Computed values

cubic RuMn₂Si in F4̄3m, cubic was studied in r²SCAN, where its average volume per atom equals 12.7 Å³ per atom.
orthorhombic HfCuRbS₃ in Cmcm, orthorhombic was studied in r2SCAN+rVV10, where its average volume per atom equals 21.9 Å³ per atom.
Within r²SCAN, TiMn3Co4 in Im-3m is found to have a net spin moment of 1.65 Bohr magnetons per atom.
Within r²SCAN, tetragonal ordered SmMg₅.₅Zn₁.₅ in P4/mmm, tetragonal is found to have a heat of formation of -0.09 eV per atom.
Th2AlH4 in I4/mcm was studied in r²SCAN, where its average volume per atom equals 13.6 Å³ per atom.
Within r²SCAN, cubic NiLaAs in P2₁3, cubic is found to have an average volume per atom of 21.0 Å³ per atom.
Within GGA-PBE, Ti2Fe3Zn2 in P6/mmm is found to have an average volume per atom of 13.6 Å³ per atom.
Within GGA-PBE, hexagonal KTe in P6̄2m, hexagonal is found to have a net spin moment of 0.00 Bohr magnetons per atom.
Within GGA-PBE, CrMnAs2 in Pmc21 is found to have a largest site-resolved magnetic moment of 2.16 Bohr magnetons, a saturation magnetic polarisation Js of 0.78 T, an absolute spin polarisation at the Fermi level of 40 % and an E(lowest non-FM order) − E(FM) of 4 meV per magnetic atom.
Within r²SCAN, hexagonal PtNb₂C in P6₃/mmc, hexagonal is found to have a heat of formation of -0.60 eV per atom.
Th(AsO4)Cl in P4/nmm was studied in HSE, where its calculated minimum direct band gap equals 6.54 eV.
monoclinic CoKCsO₃ in P2₁/m, monoclinic was studied in r2SCANh, where its net spin moment equals 0.00 Bohr magnetons per atom.
Li3BiS3 in R3c was studied in r²SCAN, where its calculated minimum direct band gap equals 3.15 eV.
Within HSE, LiLaS2 in Cmmm is found to have a heat of formation of -1.97 eV per atom.
Within DD-RSH-CAM with spin-orbit coupling, orthorhombic SnBr₂ in Pnma, orthorhombic is found to have a calculated excess of the smallest direct bandgap over the fundamental bandgap at the DD-RSH-CAM level of 0.00 eV.
Within r²SCAN, tetragonal MnEuSbH in P4/nmm, tetragonal is found to have a largest site-resolved magnetic moment of 6.64 Bohr magnetons, a saturation magnetic polarisation Js of 0.00 T, an absolute spin polarisation at the Fermi level of 0.0 % and an E(lowest non-FM order) − E(FM) of -129 meV per magnetic atom.